DFT results

SiMe3(NMe2) adsorbed on θ-TaN(0001), with a full layer of NH in the places of the next N, coverage 1.12 per nm², intact / r²SCAN+rVV10 (remark: an idealized termination) / net Bader charge on the adsorbate: 0.00 e / work function change on adsorption: -0.13 eV
adsorbed CH3C(CH3)CH3 on Ru(0001) / rev-vdW-DF2 / net Bader charge on the adsorbate: -0.20 e / work function change on adsorption (one adsorbate per 1.02 nm²): -0.71 eV / highest harmonic wavenumber of the adsorbate: 2928 cm-1
cyclo-CH2CH2CH2CH2CH2CH adsorption structure on W(110) / rev-vdW-DF2 / net Bader charge on the adsorbate: -0.45 e / work function change on adsorption (one adsorbate per 1.14 nm²): -0.75 eV / highest harmonic wavenumber of the adsorbate: 2972 cm-1
MoCl5 adsorbed on Mo(110) precovered with 7.1 CH3 per nm², 1.12 nm² cell / rev-vdW-DF2 (remark: the layer rearranges into a higher form than its reference, and a lower one may exist) / net Bader charge on the adsorbate: -1.65 e / work function change on adsorption: 1.55 eV / highest harmonic wavenumber of the adsorbate: 365 cm-1
AlF2 adsorbed on Al/Co-terminated CoAl(110) / rev-vdW-DF2 / net Bader charge on the adsorbate: 0.16 e / work function change on adsorption (one adsorbate per 0.91 nm²): 0.66 eV / highest harmonic wavenumber of the adsorbate: 819 cm-1
HI(ads) on a-HfO2, OH site density 6.7 /nm², associative (non-dissociative) adsorption at 0.84 nm⁻² / r²SCAN+rVV10 (remark: one small patch, and a learned potential made the glass; at best metastable, as a reacted form is lower in r2SCAN+rVV10) / net Bader charge on the adsorbate: 0.02 e / vacuum level shift on adsorption: -0.06 eV
trimethylaluminium adsorbed on the Ge(111) surface with each topmost Ge bonded to a single Cl, associative (non-dissociative) adsorption at 0.80 nm⁻² / r²SCAN+rVV10 / net Bader charge on the adsorbate: 0.01 e / vacuum level shift on adsorption: 0.05 eV
SiCH3 on Si-terminated CoSi2(111) / rev-vdW-DF2 / net Bader charge on the adsorbate: 0.34 e / work function change on adsorption (one adsorbate per 1.12 nm²): -0.49 eV / highest harmonic wavenumber of the adsorbate: 3034 cm-1